Relaxed structures from a DFT study of P on Se's site in Ge4Se3S (P-1)

They can include metastable forms and reference structures, such as a clean host or a free molecule. Learned potentials proposed many of the starting structures, and made any amorphous part.

A periodic cell (Ge32PS8Se23, charge -1), relaxed in r2SCAN+rVV10:
64
Lattice="-11.7588 0.0165 -0.0215 3.5389 -2.9523 -10.8487 -3.7098 -11.5476 0.0072" pbc="T T T"
Ge -11.754 -13.359 -9.594
Ge -5.877 -13.439 -9.572
Ge -6.981 -7.669 -9.578
Ge -9.39 -10.565 -9.524
Ge -1.139 -7.656 -9.505
Ge -4.532 -4.804 -9.47
Ge 1.357 -4.79 -9.467
Ge -3.436 -10.528 -9.416
Se -8.378 -13.808 -9.264
P -0.029 -10.964 -9.281
Se -5.941 -10.91 -9.269
Se -9.478 -8.017 -9.257
Se -2.51 -13.808 -9.245
Se -3.603 -8.024 -9.155
Se -7.045 -5.148 -9.245
Se -1.172 -5.129 -9.249
S -8.861 -10.929 -7.132
S -2.954 -10.923 -7.084
Se -6.581 -8.004 -7.059
S -9.964 -5.13 -7.11
S -4.098 -5.097 -7.076
Se -7.608 -2.199 -7.086
Se -1.721 -2.216 -7.058
Se -0.667 -8.014 -7.047
Ge -0.552 -10.56 -6.925
Ge -8.805 -13.329 -6.752
Ge -2.905 -13.337 -6.752
Ge -6.49 -10.547 -6.781
Ge -1.702 -4.753 -6.75
Ge -7.58 -4.738 -6.761
Ge -9.908 -7.551 -6.749
Ge -4.12 -7.484 -6.554
Ge -12.738 -12.654 -4.182
Ge -10.222 -9.714 -4.171
Ge -7.816 -6.922 -4.208
Ge -5.414 -4.066 -4.227
Ge -3.122 -1.196 -4.179
Ge -4.392 -9.675 -4.079
Ge -2.113 -6.891 -4.066
Ge 0.405 -3.928 -4.136
Se -10.218 -12.258 -3.875
Se -4.337 -12.251 -3.856
Se -11.317 -6.456 -3.891
S -7.825 -9.353 -3.82
S -2.007 -9.304 -3.789
Se -5.355 -6.539 -3.842
S -3.032 -3.615 -3.815
S -8.964 -3.521 -3.844
Se -10.769 -9.31 -1.686
Se -8.312 -6.447 -1.703
Se -5.969 -3.616 -1.723
Se -11.852 -3.54 -1.668
Se -3.577 -0.707 -1.679
Se -9.454 -0.638 -1.678
Se -4.869 -9.442 -1.576
Se -2.37 -6.462 -1.546
Ge -8.471 -3.934 -1.478
Ge -13.286 -9.654 -1.448
Ge -7.401 -9.712 -1.444
Ge -10.829 -6.777 -1.386
Ge -2.607 -3.933 -1.42
Ge -6.069 -1.107 -1.385
Ge -0.193 -1.012 -1.338
Ge -4.672 -7.071 -0.507

A periodic cell (Ge32PS8Se23, charge +1), relaxed in r2SCAN+rVV10 with forces of up to 0.12 eV/Å left:
64
Lattice="-11.7588 0.0165 -0.0215 3.5389 -2.9523 -10.8487 -3.7098 -11.5476 0.0072" pbc="T T T"
Ge -0.244 -13.35 -10.024
Ge -7.064 -7.671 -9.647
Ge -5.818 -13.413 -9.545
Ge -1.109 -7.709 -9.481
Ge -4.5 -4.788 -9.478
Ge 1.357 -4.848 -9.462
Ge -3.326 -10.545 -9.351
Se -8.324 -13.788 -9.252
Ge -9.328 -10.739 -9.338
Se -9.553 -8.143 -9.259
Se -7.062 -5.107 -9.327
Se -2.572 -13.87 -9.207
Se -5.853 -10.857 -9.246
Se -3.606 -8.023 -9.206
Se -1.151 -5.183 -9.205
P -11.621 -11.403 -8.608
Se -11.234 -13.333 -7.317
Se -6.58 -7.861 -7.093
S -9.902 -5.246 -7.101
S -4.092 -5.106 -7.084
S -8.675 -10.928 -7.026
S -3.023 -10.918 -6.97
Se -0.689 -7.986 -6.987
Se -1.718 -2.202 -7.025
Ge -7.565 -4.964 -6.877
Ge -8.717 -13.32 -6.756
Ge -6.349 -10.454 -6.763
Ge -9.908 -7.674 -6.764
Ge -2.91 -13.344 -6.665
Ge -4.058 -7.491 -6.716
Ge -1.707 -4.745 -6.713
Ge -0.714 -10.459 -6.431
Ge -11.294 -3.97 -4.176
Ge -10.261 -9.709 -4.114
Ge -4.338 -9.749 -4.124
Ge -7.962 -6.898 -4.137
Ge -2.054 -6.921 -4.109
Ge -5.467 -3.912 -4.131
Ge -9.001 -1.129 -4.128
Ge -3.116 -1.141 -4.139
Se -5.439 -6.482 -3.87
Se -10.196 -12.261 -3.844
Se -4.293 -12.283 -3.835
S -7.872 -9.306 -3.81
S -1.979 -9.346 -3.751
Se -11.291 -6.51 -3.841
S -8.915 -3.552 -3.842
S -3.068 -3.55 -3.798
Se -8.366 -6.445 -1.653
Se -11.854 -3.597 -1.689
Se -10.76 -9.356 -1.618
Se -4.925 -9.305 -1.603
Se -2.512 -6.453 -1.606
Se -5.97 -3.575 -1.632
Se -9.423 -0.676 -1.63
Se -3.555 -0.659 -1.649
Ge -8.495 -3.908 -1.457
Ge -13.267 -9.698 -1.394
Ge -7.46 -9.674 -1.431
Ge -5.023 -6.752 -1.374
Ge -2.624 -3.916 -1.428
Ge -10.868 -6.821 -1.329
Ge -0.166 -1.094 -1.347
Ge -6.051 -1.042 -1.349

A periodic cell (Ge32PS8Se23, charge -1), relaxed in r2SCAN+rVV10:
64
Lattice="-11.7588 0.0165 -0.0215 3.5389 -2.9523 -10.8487 -3.7098 -11.5476 0.0072" pbc="T T T"
Ge -11.764 -13.431 -9.58
Ge -6.969 -7.663 -9.553
Ge -4.575 -4.758 -9.583
Ge -5.864 -13.444 -9.534
Ge -9.32 -10.572 -9.477
Ge -1.076 -7.662 -9.526
Ge 1.356 -4.79 -9.458
Ge -3.417 -10.58 -9.433
Se -8.373 -13.791 -9.245
Se -2.494 -13.817 -9.192
Se -5.937 -10.913 -9.229
Se -0.072 -10.918 -9.215
Se -9.464 -8.035 -9.24
Se -3.571 -8.049 -9.229
Se -7.071 -5.135 -9.241
Se -1.165 -5.139 -9.214
S -8.858 -10.928 -7.085
S -9.951 -5.138 -7.086
S -4.089 -5.141 -7.143
Se -7.61 -2.211 -7.068
S -2.979 -10.924 -7.046
Se -6.53 -7.987 -7.045
Se -0.643 -7.998 -7.02
Se -1.748 -2.215 -7.03
Ge -8.808 -13.341 -6.73
Ge -2.931 -13.329 -6.653
Ge -12.353 -10.533 -6.721
Ge -6.479 -10.534 -6.738
Ge -9.886 -7.547 -6.733
Ge -4.016 -7.531 -6.737
Ge -1.723 -4.759 -6.736
Ge -7.568 -4.74 -6.74
Ge -4.33 -9.755 -4.136
Ge -10.228 -9.72 -4.146
Ge -2.043 -6.981 -4.125
Ge -7.932 -6.9 -4.131
Ge 0.423 -3.979 -4.123
Ge -5.475 -3.92 -4.119
Ge -3.133 -1.119 -4.103
Ge -9.078 -1.083 -4
Se -10.218 -12.257 -3.877
Se -11.287 -6.517 -3.862
Se -4.322 -12.28 -3.815
S -1.963 -9.379 -3.769
S -7.84 -9.318 -3.811
Se -5.416 -6.465 -3.841
S -8.967 -3.55 -3.826
S -3.091 -3.538 -3.785
Se -10.731 -9.381 -1.658
Se -11.84 -3.594 -1.66
Se -4.879 -9.348 -1.647
Se -8.373 -6.428 -1.644
Se -2.474 -6.45 -1.633
Se -6.029 -3.533 -1.642
P -9.379 -0.733 -1.638
Se -3.58 -0.645 -1.628
Ge -8.555 -3.851 -1.463
Ge -13.241 -9.882 -1.378
Ge -7.405 -9.668 -1.43
Ge -10.859 -6.855 -1.355
Ge -2.6 -3.915 -1.418
Ge -6.124 -0.996 -1.387
Ge -4.966 -6.831 -1.339
Ge 0.008 -1.061 -1.291

A periodic cell (Ge32PS8Se23, charge +1), relaxed in r2SCAN+rVV10 with forces of up to 0.10 eV/Å left:
64
Lattice="-11.7588 0.0165 -0.0215 3.5389 -2.9523 -10.8487 -3.7098 -11.5476 0.0072" pbc="T T T"
Ge -11.762 -13.376 -9.601
Ge -5.822 -13.425 -9.471
Ge -9.309 -10.572 -9.461
Ge -6.95 -7.733 -9.535
Ge -1.097 -7.657 -9.531
Ge -3.445 -10.539 -9.444
Ge -4.433 -4.823 -9.396
Ge 1.356 -4.803 -9.432
Se -6.975 -5.178 -9.261
Se -8.336 -13.826 -9.244
Se -2.482 -13.806 -9.246
Se -5.955 -10.904 -9.22
Se -0.077 -10.895 -9.218
Se -9.458 -8.046 -9.225
Se -3.594 -8.009 -9.201
Se -1.173 -5.116 -9.226
S -8.857 -10.938 -7.079
S -2.984 -10.937 -7.068
S -9.946 -5.127 -7.078
Se -7.563 -2.23 -7.075
Se -6.532 -7.979 -7.028
Se -0.652 -7.98 -7.028
S -4.062 -5.13 -7.035
Se -1.684 -2.183 -6.962
Ge -8.76 -13.342 -6.788
Ge -2.872 -13.34 -6.757
Ge -6.463 -10.53 -6.725
Ge -0.61 -10.522 -6.73
Ge -9.896 -7.555 -6.728
Ge -4.017 -7.558 -6.693
Ge -7.572 -4.762 -6.742
Ge -1.67 -4.736 -6.716
Ge -8.805 -1.318 -4.449
Ge -10.209 -9.762 -4.146
Ge -4.332 -9.72 -4.084
Ge -7.966 -6.921 -4.119
Ge -2.104 -6.769 -4.122
Ge -5.546 -4.009 -4.104
Ge 0.426 -3.966 -4.133
Ge -3.549 -1.134 -4.104
Se -11.327 -6.489 -3.856
S -8.916 -3.656 -3.876
Se -9.979 -12.332 -3.79
S -7.867 -9.32 -3.764
S -2.026 -9.155 -3.848
Se -5.45 -6.536 -3.819
S -3.194 -3.469 -3.785
Se -3.751 -12.147 -3.522
P -13.592 -12.103 -2.248
Se -10.835 -9.45 -1.689
Ge -13.398 -9.717 -1.564
Se -4.897 -9.328 -1.606
Se -8.416 -6.421 -1.62
Se -2.532 -6.377 -1.621
Se -11.854 -3.668 -1.637
Se -5.988 -3.641 -1.603
Se -3.525 -0.652 -1.565
Ge -8.538 -3.88 -1.47
Ge -7.426 -9.649 -1.379
Ge -2.644 -3.865 -1.398
Ge -10.919 -6.895 -1.345
Ge -5.021 -6.801 -1.304
Ge -6.012 -1.113 -1.215
Ge -11.714 -1.274 -0.823

A periodic cell (Ge32PS8Se23, atomic moments summing to 0.7 μB), relaxed in r2SCAN+rVV10 with forces of up to 0.10 eV/Å left:
64
Lattice="-11.7588 0.0165 -0.0215 3.5389 -2.9523 -10.8487 -3.7098 -11.5476 0.0072" pbc="T T T"
Ge -11.78 -13.415 -9.6
Ge -5.851 -13.46 -9.497
Ge -9.339 -10.553 -9.488
Ge -6.968 -7.67 -9.54
Ge -1.091 -7.679 -9.503
Ge -4.533 -4.793 -9.489
Ge 1.337 -4.788 -9.452
Ge -3.429 -10.584 -9.415
Se -8.362 -13.812 -9.244
Se -2.513 -13.804 -9.211
Se -5.941 -10.929 -9.218
Se -0.095 -10.906 -9.214
Se -3.585 -8.051 -9.226
Se -9.472 -8.016 -9.242
Se -7.05 -5.139 -9.246
Se -1.181 -5.149 -9.212
S -8.873 -10.917 -7.098
S -4.081 -5.154 -7.09
S -9.97 -5.131 -7.085
Se -7.629 -2.202 -7.089
S -2.993 -10.94 -7.036
Se -6.533 -7.986 -7.035
Se -0.66 -8.001 -6.998
Se -1.748 -2.223 -6.997
Ge -2.925 -13.35 -6.683
Ge -8.833 -13.327 -6.744
Ge -12.367 -10.543 -6.723
Ge -6.494 -10.533 -6.731
Ge -4.015 -7.561 -6.728
Ge -9.9 -7.545 -6.734
Ge -1.704 -4.772 -6.728
Ge -7.589 -4.73 -6.75
Ge -10.228 -9.683 -4.155
Ge -4.305 -9.777 -4.107
Ge -2.037 -7.008 -4.101
Ge -7.921 -6.88 -4.145
Ge 0.396 -3.97 -4.122
Ge -5.445 -3.93 -4.131
Ge -3.102 -1.137 -4.084
Ge -12.777 -12.622 -4.021
Se -10.218 -12.24 -3.941
Se -11.285 -6.513 -3.862
S -8.978 -3.522 -3.881
S -7.841 -9.297 -3.81
Se -5.408 -6.468 -3.812
Se -4.295 -12.296 -3.748
S -1.942 -9.405 -3.732
S -3.072 -3.552 -3.745
Se -10.702 -9.37 -1.653
Se -8.376 -6.377 -1.652
Se -6.049 -3.499 -1.659
P -9.34 -0.758 -1.663
Se -4.887 -9.349 -1.629
Se -2.466 -6.482 -1.605
Se -11.818 -3.619 -1.641
Se -3.613 -0.637 -1.617
Ge -8.564 -3.795 -1.525
Ge -6.165 -0.977 -1.465
Ge -7.415 -9.661 -1.433
Ge -10.847 -6.825 -1.353
Ge -2.585 -3.951 -1.371
Ge -13.189 -9.892 -1.332
Ge -4.964 -6.84 -1.306
Ge 0.045 -1.102 -1.211

A periodic cell (Ge32PS8Se23, charge -1), relaxed in r2SCAN+rVV10:
64
Lattice="-11.7588 0.0165 -0.0215 3.5389 -2.9523 -10.8487 -3.7098 -11.5476 0.0072" pbc="T T T"
Ge -5.895 -13.44 -9.501
Ge -3.459 -10.571 -9.459
Ge -1.085 -7.697 -9.497
Ge -6.98 -7.618 -9.529
Ge -4.587 -4.735 -9.515
Ge -9.309 -10.562 -9.42
Ge 1.379 -4.848 -9.414
Ge -11.689 -13.476 -9.323
Se -2.452 -13.851 -9.235
Se -8.388 -13.777 -9.171
Se -5.968 -10.917 -9.198
Se -0.069 -10.945 -9.208
Se -9.474 -8.016 -9.221
Se -3.586 -8.049 -9.212
Se -1.155 -5.173 -9.216
Se -7.077 -5.099 -9.178
S -2.983 -10.968 -7.087
S -4.075 -5.142 -7.109
S -8.903 -10.887 -7.044
Se -6.545 -7.985 -7.029
Se -0.654 -8.021 -6.988
S -9.976 -5.121 -7.048
Se -1.703 -2.24 -7.011
P -7.586 -2.225 -6.942
Ge -2.907 -13.38 -6.79
Ge -0.608 -10.567 -6.762
Ge -6.517 -10.517 -6.699
Ge -9.89 -7.53 -6.709
Ge -4.032 -7.538 -6.712
Ge -1.698 -4.786 -6.737
Ge -7.567 -4.649 -6.653
Ge -8.899 -13.333 -6.642
Ge -8.751 -1.354 -4.832
Ge -11.315 -3.986 -4.18
Ge -6.825 -12.643 -4.115
Ge -4.355 -9.751 -4.109
Ge -10.233 -9.726 -4.148
Ge -2.06 -6.977 -4.115
Ge -7.945 -6.878 -4.147
Ge -5.452 -3.905 -4.118
Se -10.099 -12.264 -3.899
Se -5.423 -6.452 -3.853
S -8.916 -3.678 -3.919
Se -4.3 -12.266 -3.786
S -7.855 -9.306 -3.807
Se -11.299 -6.526 -3.84
S -3.076 -3.52 -3.788
S -1.988 -9.359 -3.743
Se -11.822 -3.582 -1.674
Se -9.414 -0.694 -1.731
Se -10.749 -9.382 -1.643
Se -4.906 -9.318 -1.64
Se -8.37 -6.416 -1.632
Se -2.492 -6.429 -1.628
Se -6.008 -3.542 -1.639
Se -3.598 -0.625 -1.616
Ge -8.539 -3.844 -1.52
Ge -13.272 -9.787 -1.364
Ge -7.428 -9.643 -1.431
Ge -4.991 -6.799 -1.351
Ge -2.586 -3.898 -1.426
Ge -6.118 -1.007 -1.375
Ge -10.855 -6.85 -1.33
Ge -0.08 -1.057 -1.276

A periodic cell (Ge32PS8Se23, charge +1), relaxed in r2SCAN+rVV10 with forces of up to 0.14 eV/Å left:
64
Lattice="-11.7588 0.0165 -0.0215 3.5389 -2.9523 -10.8487 -3.7098 -11.5476 0.0072" pbc="T T T"
Ge -11.896 -13.311 -9.737
Ge -6.917 -7.828 -9.543
Ge -1.047 -7.664 -9.52
Ge -4.488 -4.885 -9.478
Ge -9.352 -10.589 -9.39
Ge -3.465 -10.618 -9.437
Ge 1.401 -4.773 -9.412
Ge -6.122 -13.473 -9.298
Se -3.561 -8.065 -9.256
Se -6.951 -5.315 -9.325
Se -2.567 -13.787 -9.161
Se -6.012 -10.987 -9.187
Se -0.142 -10.856 -9.23
Se -9.433 -8.055 -9.239
Se -1.111 -5.125 -9.189
Se -8.781 -13.962 -9.044
P -6.989 -2.326 -7.61
S -3.048 -10.891 -7.053
S -4.054 -5.201 -7.098
S -9.802 -5.069 -7.1
S -8.894 -10.797 -6.977
Se -6.494 -8.019 -7.027
Se -0.613 -7.989 -7.009
Ge -7.338 -4.711 -6.879
Se -1.798 -2.228 -6.905
Ge -3.968 -7.614 -6.753
Ge -2.96 -13.297 -6.667
Ge -6.497 -10.524 -6.674
Ge -0.638 -10.536 -6.739
Ge -9.814 -7.489 -6.737
Ge -1.679 -4.803 -6.701
Ge -8.998 -13.026 -6.055
Ge -4.351 -9.754 -4.171
Ge -7.906 -6.901 -4.174
Ge -2.029 -6.925 -4.167
Ge -10.277 -9.612 -4.122
Ge -5.396 -3.981 -4.141
Ge 0.436 -3.958 -4.13
Ge -3.074 -1.171 -4.088
Ge -9.119 -1.104 -4.126
Se -10.275 -12.2 -3.895
Se -11.268 -6.487 -3.868
Se -5.381 -6.506 -3.853
S -8.933 -3.508 -3.857
Se -4.268 -12.29 -3.815
S -1.978 -9.358 -3.828
S -7.887 -9.31 -3.784
S -3.024 -3.581 -3.772
Se -4.921 -9.354 -1.67
Se -8.355 -6.42 -1.677
Se -11.817 -3.586 -1.657
Se -5.95 -3.575 -1.678
Se -10.802 -9.33 -1.627
Se -2.454 -6.48 -1.646
Se -3.546 -0.678 -1.613
Se -9.429 -0.649 -1.64
Ge -13.33 -9.645 -1.466
Ge -8.487 -3.893 -1.486
Ge -7.435 -9.678 -1.416
Ge -10.855 -6.79 -1.357
Ge -2.575 -3.948 -1.391
Ge -4.96 -6.825 -1.342
Ge -6.023 -1.08 -1.342
Ge -0.155 -1.075 -1.283

A periodic cell (Ge32PS8Se23, atomic moments summing to 0.7 μB), relaxed in r2SCAN+rVV10:
64
Lattice="-11.7588 0.0165 -0.0215 3.5389 -2.9523 -10.8487 -3.7098 -11.5476 0.0072" pbc="T T T"
Ge -5.945 -13.437 -9.498
Ge -1.07 -7.712 -9.488
Ge -6.993 -7.582 -9.516
Ge -4.607 -4.728 -9.48
Ge -3.458 -10.587 -9.447
Ge -9.323 -10.546 -9.406
Ge 1.38 -4.831 -9.396
Se -2.467 -13.837 -9.267
Se -8.447 -13.768 -9.157
Ge -11.709 -13.467 -9.243
Se -5.984 -10.911 -9.205
Se -0.081 -10.94 -9.232
Se -3.577 -8.057 -9.238
Se -9.484 -7.993 -9.216
Se -1.148 -5.18 -9.247
Se -7.098 -5.06 -9.143
S -2.974 -10.979 -7.077
S -4.074 -5.147 -7.096
S -8.925 -10.866 -7.028
Se -6.542 -7.968 -7.024
Se -0.658 -8.012 -6.982
S -10.006 -5.104 -7.031
Se -1.733 -2.244 -7.017
P -7.691 -2.146 -6.87
Ge -12.353 -10.565 -6.775
Ge -1.696 -4.789 -6.762
Ge 0.801 -1.852 -6.799
Ge -6.528 -10.508 -6.715
Ge -4.02 -7.55 -6.745
Ge -9.902 -7.528 -6.695
Ge -8.985 -13.294 -6.607
Ge -7.632 -4.586 -6.605
Ge -8.837 -1.273 -4.49
Ge -4.319 -9.762 -4.156
Ge -11.302 -3.982 -4.162
Ge -10.221 -9.706 -4.135
Ge -2.021 -6.975 -4.143
Ge -7.92 -6.88 -4.144
Ge -5.43 -3.919 -4.134
Ge -3.099 -1.129 -4.145
Se -10.114 -12.257 -3.868
Se -5.397 -6.462 -3.873
S -8.9 -3.645 -3.86
Se -4.281 -12.292 -3.83
S -1.949 -9.372 -3.768
S -7.842 -9.307 -3.823
Se -11.264 -6.526 -3.838
S -3.047 -3.546 -3.811
Se -4.878 -9.333 -1.679
Se -11.821 -3.579 -1.66
Se -9.383 -0.713 -1.729
Se -10.742 -9.372 -1.629
Se -8.338 -6.443 -1.623
Se -2.466 -6.449 -1.649
Se -5.964 -3.563 -1.645
Se -3.538 -0.649 -1.636
Ge -7.39 -9.659 -1.451
Ge -8.489 -3.886 -1.458
Ge -13.26 -9.775 -1.401
Ge -4.965 -6.813 -1.378
Ge -2.589 -3.916 -1.443
Ge -10.834 -6.838 -1.324
Ge -0.086 -1.058 -1.331
Ge -6.042 -1.027 -1.343

A periodic cell (Ge32PS8Se23, charge +1), relaxed in r2SCAN+rVV10 with forces of up to 0.13 eV/Å left:
64
Lattice="-11.7588 0.0165 -0.0215 3.5389 -2.9523 -10.8487 -3.7098 -11.5476 0.0072" pbc="T T T"
Ge -9.597 -10.299 -10.086
Ge -5.887 -13.47 -9.54
Ge -3.517 -10.509 -9.547
Ge -6.899 -7.734 -9.541
Ge -1.045 -7.692 -9.513
Ge -4.473 -4.797 -9.466
Ge -11.702 -13.409 -9.431
Ge 1.415 -4.738 -9.426
Se -8.397 -13.81 -9.259
Se -3.571 -7.968 -9.262
Se -9.447 -7.906 -9.305
Se -2.474 -13.72 -9.172
Se -6.016 -10.94 -9.228
Se -6.968 -5.229 -9.227
Se -1.098 -5.167 -9.223
P -11.484 -11.038 -8.713
S -9.704 -10.999 -7.508
S -3.258 -10.834 -7.085
S -9.903 -5.181 -7.074
S -4.029 -5.101 -7.08
Se -6.398 -8.106 -7.015
Se -0.64 -7.949 -6.983
Se -7.614 -2.398 -6.985
Se -1.748 -2.246 -7.031
Ge -8.931 -13.218 -6.819
Ge -9.856 -7.603 -6.776
Ge -3.925 -7.49 -6.752
Ge -2.989 -13.292 -6.694
Ge -5.816 -10.538 -6.674
Ge -7.512 -4.903 -6.743
Ge -1.644 -4.767 -6.731
Ge -0.79 -10.416 -6.509
Ge -2 -6.942 -4.167
Ge -10.259 -9.724 -4.086
Ge -4.369 -9.745 -4.051
Ge -7.916 -6.952 -4.13
Ge -11.287 -3.947 -4.143
Ge -5.433 -3.942 -4.136
Ge -8.991 -1.16 -4.122
Ge -3.115 -1.13 -4.136
Se -11.256 -6.506 -3.857
Se -5.393 -6.504 -3.856
Se -10.187 -12.262 -3.828
Se -4.294 -12.273 -3.802
S -7.866 -9.361 -3.802
S -1.986 -9.339 -3.773
S -8.911 -3.578 -3.774
S -3.047 -3.557 -3.791
Se -11.834 -3.566 -1.668
Se -10.768 -9.347 -1.609
Se -4.896 -9.332 -1.604
Se -8.334 -6.475 -1.608
Se -2.527 -6.403 -1.633
Se -5.943 -3.595 -1.646
Se -9.407 -0.685 -1.621
Se -3.53 -0.681 -1.624
Ge -13.276 -9.719 -1.393
Ge -7.424 -9.706 -1.426
Ge -10.843 -6.815 -1.354
Ge -5.038 -6.792 -1.371
Ge -8.462 -3.926 -1.401
Ge -2.607 -3.839 -1.422
Ge -6.023 -1.065 -1.324
Ge -0.147 -1.066 -1.286

A periodic cell (Ge32PS8Se23, charge -1), relaxed in r2SCAN+rVV10:
64
Lattice="-11.7588 0.0165 -0.0215 3.5389 -2.9523 -10.8487 -3.7098 -11.5476 0.0072" pbc="T T T"
Ge -11.799 -13.247 -9.604
Ge -5.877 -13.462 -9.515
Ge -9.502 -10.54 -9.537
Ge -6.985 -7.659 -9.545
Ge -1.041 -7.722 -9.479
Ge -4.517 -4.805 -9.454
Ge -3.39 -10.628 -9.396
Ge 1.373 -4.769 -9.445
P -0.144 -10.859 -9.288
Se -8.378 -13.83 -9.225
Se -2.529 -13.788 -9.216
Se -5.943 -10.94 -9.246
Se -3.544 -8.09 -9.219
Se -9.485 -7.99 -9.231
Se -1.138 -5.158 -9.239
Se -7.035 -5.132 -9.237
S -8.885 -10.91 -7.128
S -4.055 -5.18 -7.077
S -9.947 -5.102 -7.083
Se -7.632 -2.171 -7.074
S -2.976 -10.939 -7.043
Se -6.52 -8.015 -7.044
Se -0.638 -8 -6.992
Se -1.743 -2.252 -7.015
Ge -0.539 -10.584 -6.915
Ge -6.508 -10.565 -6.781
Ge -1.667 -4.801 -6.759
Ge -7.561 -4.703 -6.755
Ge -8.839 -13.295 -6.73
Ge -2.933 -13.348 -6.714
Ge -4.003 -7.591 -6.731
Ge -9.886 -7.519 -6.725
Ge -10.239 -9.711 -4.155
Ge -9.013 -1.123 -4.188
Ge -4.371 -9.716 -4.115
Ge -7.85 -6.915 -4.135
Ge -2.059 -6.936 -4.13
Ge -5.432 -4.025 -4.129
Ge 0.421 -3.957 -4.129
Ge -3.13 -1.178 -4.143
Se -10.207 -12.254 -3.857
Se -11.288 -6.483 -3.857
Se -4.331 -12.27 -3.821
S -7.844 -9.336 -3.791
S -1.991 -9.337 -3.772
S -3.053 -3.59 -3.771
S -8.953 -3.544 -3.823
Se -5.374 -6.519 -3.701
Se -10.776 -9.33 -1.657
Se -11.841 -3.567 -1.652
Se -5.988 -3.566 -1.658
Se -9.446 -0.658 -1.665
Se -4.884 -9.411 -1.607
Se -2.409 -6.459 -1.604
Se -8.352 -6.433 -1.65
Se -3.58 -0.677 -1.645
Ge -8.502 -3.907 -1.451
Ge -13.29 -9.675 -1.41
Ge -7.418 -9.691 -1.416
Ge -2.596 -3.928 -1.393
Ge -6.08 -1.048 -1.35
Ge -10.853 -6.804 -1.334
Ge -0.177 -1.05 -1.303
Ge -4.838 -6.935 -0.995

A periodic cell (Ge72PS18Se53, charge -1), relaxed in r2SCAN+rVV10:
144
Lattice="7.2487 8.5952 -10.8559 7.1351 8.7137 10.8612 10.3895 -8.62 10.8881" pbc="T T T"
S 5.518 6.391 -7.05
Se 7.842 9.32 -7.025
Ge 7.908 6.772 -6.725
Ge 10.358 9.737 -6.724
Ge 7.571 4.642 -4.094
Ge 10.047 7.584 -4.11
Se 10.099 5.037 -3.835
S 12.428 7.963 -3.788
Se 4.709 2.175 -1.611
Se 10.609 2.165 -1.61
Se 7.14 5.074 -1.608
Se 13.048 5.055 -1.616
Se 9.511 7.945 -1.62
Se 11.921 10.835 -1.611
Ge 2.181 1.845 -1.402
Ge 8.08 1.849 -1.411
Ge 13.971 1.824 -1.384
Ge 6.989 7.615 -1.421
Ge 12.888 7.585 -1.417
Ge 11.777 13.376 -1.415
Ge 4.611 4.719 -1.324
Ge 10.547 4.71 -1.332
Ge 9.412 10.477 -1.346
Ge 17.82 1.091 1.346
Ge 6.071 1.043 1.371
Ge 11.954 1.03 1.384
Ge 10.852 6.824 1.374
Ge 16.727 6.809 1.423
Ge 15.666 12.58 1.378
Ge 8.513 3.905 1.461
Ge 14.379 3.914 1.491
Ge 13.29 9.687 1.458
Se 3.559 0.68 1.642
P 17.785 3.512 1.624
Se 9.441 0.674 1.652
Se 15.3 0.682 1.668
Se 5.993 3.576 1.651
Se 11.861 3.572 1.656
Se 8.346 6.453 1.651
Se 14.224 6.451 1.686
Se 16.655 9.337 1.658
Se 10.764 9.358 1.666
Se 13.148 12.228 1.654
Se 15.577 15.108 1.656
S 4.151 -2.229 3.826
S 10.014 -2.203 3.834
S 8.957 3.543 3.829
S 14.844 3.537 3.82
S 3.043 3.551 3.775
S 7.841 9.328 3.823
S 13.731 9.324 3.833
Se 6.479 0.703 3.874
Se 12.359 0.705 3.89
Se 17.154 6.449 3.887
Se 5.377 6.483 3.858
Se 11.263 6.482 3.882
Se 16.066 12.232 3.882
Se 10.181 12.265 3.881
Ge 17.247 3.888 3.979
Ge 5.421 3.926 4.128
Ge 7.9 6.901 4.145
Ge 12.708 12.68 4.148
Ge 6.536 -1.85 4.163
Ge 12.405 -1.849 4.168
Ge 9.006 1.107 4.156
Ge 14.892 1.108 4.154
Ge 11.333 3.926 4.159
Ge 13.784 6.902 4.185
Ge 10.224 9.711 4.154
Ge 16.122 9.69 4.159
Ge 18.599 12.655 4.163
Ge 6.325 -3.975 6.737
Ge 8.692 -1.142 6.723
Ge 14.551 -1.022 6.775
Ge 10.992 1.736 6.766
Ge 5.113 1.791 6.75
Ge 16.875 1.789 6.76
Ge 19.341 4.748 6.76
Ge 7.568 4.755 6.752
Ge 13.46 4.753 6.767
Ge 9.888 7.568 6.768
Ge 15.782 7.563 6.779
Ge 21.664 7.552 6.781
Ge 18.308 10.535 6.771
Ge 12.374 10.551 6.763
Ge 12.02 -3.968 6.859
Se 7.637 2.204 7.019
Se 13.517 2.198 7.035
Se 19.401 2.194 7.038
Se 12.42 7.989 7.036
Se 18.311 7.973 7.038
Se 8.774 -3.606 7.115
Se 14.589 -3.564 7.051
S 11.083 -0.687 7.099
S 16.939 -0.638 7.098
S 9.961 5.139 7.082
S 15.841 5.141 7.103
S 21.726 5.122 7.102
S 14.763 10.921 7.086
S 20.697 10.887 7.103
Se 8.15 -0.696 9.223
Se 10.548 2.214 9.25
Se 7.046 5.108 9.232
Se 14.03 -0.653 9.263
Se 16.435 2.232 9.263
Se 12.923 5.109 9.251
Se 18.81 5.096 9.258
Se 9.459 8.017 9.259
Se 15.343 8.014 9.267
Se 21.215 7.982 9.275
Se 9.257 -6.547 9.353
Se 11.753 -3.558 9.372
Ge 10.394 4.758 9.448
Ge 11.499 -1.022 9.474
Ge 8.033 1.823 9.519
Ge 13.926 1.874 9.538
Ge 16.286 4.772 9.469
Ge 12.832 7.643 9.538
Ge 18.71 7.628 9.541
Ge 6.938 7.659 9.531
Ge 9.44 -4.16 10.405
Ge 15.346 -1.792 12.244
Ge 14.297 3.982 12.233
Ge 12.941 -4.702 12.275
Ge 11.939 1.071 12.319
Ge 17.804 1.094 12.341
Ge 20.146 3.975 12.269
Ge 10.851 6.849 12.316
Ge 16.725 6.842 12.319
Ge 22.596 6.859 12.332
Se 12.838 -2.142 12.526
Se 15.277 0.748 12.535
Se 11.783 3.614 12.515
Se 14.202 6.514 12.528
Se 20.068 6.515 12.541
Se 17.645 3.625 12.579
S 12.362 0.711 14.695
Se 14.667 3.65 14.74
Ge 12.433 -1.72 15.015
Ge 14.747 1.094 15.022
Ge 17.165 4.104 15.12
Ge 16.861 1.974 17.706
Se 16.928 -0.619 17.908
S 19.25 2.322 17.985
